First-principles data

Q: What does DFT-r2SCAN give for La2Rh3IrSi4 (P-4m2)?
A: The imaginary dielectric function ε2 (interband only) at 0.5 eV is 33, the imaginary dielectric function ε2 (interband only) at 0.75 eV is 34, the imaginary dielectric function ε2 (interband only) at 1 eV is 27, the imaginary dielectric function ε2 (interband only) at 1.25 eV is 20, the imaginary dielectric function ε2 (interband only) at 1.5 eV is 17 and the imaginary dielectric function ε2 (interband only) at 2 eV is 15.

Q: What does DFT-r2SCAN give for the 121Sb Mössbauer spectrum of MoSb2S (C2/m)?
A: The average Mössbauer isomer shift (IS) referenced to InSb is -1.66 mm/s.

Task: estimate the DFT-r2SCAN result for Tb₃CuSiS₇ (P6₃) (remark: 4f levels left out).
Answer: band-gap shift per unit pressure -24.0 meV/GPa, calculated band-gap deformation potential dE_g/d ln V 1.81 eV, calculated derivative of the smallest direct gap with respect to ln V 1.27 eV and bulk modulus B 75.4 GPa

Q: What does r²SCAN + SOC give for Ba2TaN3 (Cmcm)?
A: The energy separation of the spin-split valence bands is 0.00 meV, the k-linear spin-splitting coefficient of the valence band is 0.00 eV Å, the conduction-band spin splitting is 0.00 meV and the spin-splitting parameter α of the conduction band is 0.00 eV Å.